the reaction NH2* → NH* + H* on Mo(110) precovered with 7.1 NH per nm², 1.12 nm² cell; r²SCAN+rVV10//rev-vdW-DF2 (remark: the same calculation in rev-vdW-DF2 missed its lab check on clean surfaces' barriers; the layer rearranges into a higher form than its reference, and a lower one may exist; the layer has a lower arrangement that the search missed; the barrier may be too high, as the path starts above the reactants' lowest state; the layer rearranges into a lower form than its reference; the search may have missed a lower arrangement of the layer); E_a of the reverse step, with the products adsorbed apart as the reference: 1.33 eV
reaction MoCl* → Mo* + Cl* on Si-terminated tetragonal MoSi2(112) precovered with 7.3 Si per nm², cell cross-section 1.24 nm^2; RPBE//rev-vdW-DF2 (remark: the surface itself rearranges; the layer rearranges into a lower form than its reference; the saddle has no imaginary mode on a rigid slab; the layer rearranges into a higher form than its reference, and a lower one may exist; the search may have missed a lower arrangement of the layer; the products may have a lower form, or attract); E_a of the reverse step, with the products adsorbed apart as the reference: 0.36 eV